We ran HSE06 on Ca at the Ga position complexed with Mn at the Ga position in wurtzite GaN in P63mc, No. 186 (charge +1, spin 1, about Cs symmetry, nucleus: Mn with 4 N at 1.73 to 1.83 Å, part of the defect and with the most spin) (remark: not checked against measurements) and found that its CQ(⁵⁵Mn) is 17.0 MHz and its EFG asymmetry (Vxx − Vyy)/Vzz is 0.72.